Calculated properties

monoclinic C5H5ClIN (P2_1/m) by evGW0@PBEsol -> theoretical band gap 4.84 eV